Computed values

[scalar-relativistic MP2] neutral B atom interacting with a neutral Tl atom in vacuum, lowest-energy electronic solution found, vs. two non-interacting atoms (remark: not checked against measurements; lacks spin-orbit coupling, which matters here): interaction energy (1.4 Å apart) = 8.726 eV, interaction energy (1.5 Å apart) = 4.786 eV, interaction energy (1.6 Å apart) = 2.364 eV, interaction energy (1.8 Å apart) = -0.202 eV, interaction energy (2 Å apart) = -1.113 eV
[scalar-relativistic LDA] neutral Ne atom interacting with a neutral Br atom in vacuum, lowest-energy electronic solution found, vs. two non-interacting atoms (remark: not checked against measurements): interaction energy (2.8 Å apart) = -0.049 eV
[scalar-relativistic Hartree-Fock] neutral Tl atom interacting with a neutral Pb atom in vacuum, lowest-energy electronic solution found, vs. two non-interacting atoms (remark: not checked against measurements; lacks spin-orbit coupling, which matters here): interaction energy (2 Å apart) = 6.913 eV, interaction energy (2.2 Å apart) = 2.515 eV, interaction energy (2.4 Å apart) = 0.406 eV, interaction energy (2.6 Å apart) = -0.582 eV
[scalar-relativistic r2SCAN] neutral Ne atom interacting with a neutral Cu atom in vacuum, lowest-energy electronic solution found, vs. two non-interacting atoms (remark: not checked against measurements): interaction energy (1 Å apart) = 43.17 eV, interaction energy (1.1 Å apart) = 25.70 eV, interaction energy (1.2 Å apart) = 15.29 eV, interaction energy (1.3 Å apart) = 9.146 eV, interaction energy (1.4 Å apart) = 5.528 eV, interaction energy (1.5 Å apart) = 3.394 eV
[scalar-relativistic ωB97M-V] neutral F atom interacting with a neutral Hg atom in vacuum, lowest-energy electronic solution found, vs. two non-interacting atoms (remark: not checked against measurements): interaction energy (0.6 Å apart) = 610.5 eV, interaction energy (0.7 Å apart) = 354.0 eV, interaction energy (0.8 Å apart) = 213.3 eV, interaction energy (0.9 Å apart) = 131.4 eV, interaction energy (1 Å apart) = 81.66 eV, interaction energy (1.1 Å apart) = 50.51 eV
[scalar-relativistic LDA] an isolated pair of neutral He and Cd atoms, lowest electronic state found, relative to the separate atoms (remark: not checked against measurements): interaction energy (2.2 Å apart) = 0.341 eV, interaction energy (2.4 Å apart) = 0.173 eV, interaction energy (2.6 Å apart) = 0.080 eV, interaction energy (2.8 Å apart) = 0.031 eV, interaction energy (3 Å apart) = 0.006 eV, interaction energy (3.25 Å apart) = -0.007 eV
[scalar-relativistic ωB97M-V] an isolated pair of neutral Zn and Pd atoms, lowest electronic state found, relative to the separate atoms (remark: not checked against measurements): interaction energy (0.3 Å apart) = 8664.1 eV, interaction energy (0.35 Å apart) = 5811.3 eV, interaction energy (0.4 Å apart) = 4034.3 eV, interaction energy (0.45 Å apart) = 2908.3 eV, interaction energy (0.5 Å apart) = 2104.7 eV, interaction energy (0.6 Å apart) = 1098.2 eV
[scalar-relativistic r2SCAN] neutral In atom interacting with a neutral Pb atom in vacuum, lowest-energy electronic solution found, vs. two non-interacting atoms (remark: not checked against measurements): interaction energy (0.9 Å apart) = 544.5 eV, interaction energy (1 Å apart) = 347.9 eV, interaction energy (1.1 Å apart) = 224.6 eV